Crystal & Symmetry & System & measured & Functional & Remark & Result \\
\hline
wurtzite BP & P6$_3$mc & applied [1$\bar{1}$00]–[11$\bar{2}$0] shear of +6.75% & unstrained BP (F-43m): band gap = 2.0 eV (298 K) & GGA-PBEsol & doubtful: the gap is so narrow that the bands may be crossed or inverted & calculated band-gap energy 0.03 eV \\
AgCd2AlS4 & Ama2 & - & - & SevenNet-0 (machine-learned potential) & - & B$_0$ 47 GPa \\